Simulation summary

Q: What does r2SCAN meta-GGA give for tetragonal PbGaKS4 [I-4, no. 82]?
A: The compression modulus is 19 GPa.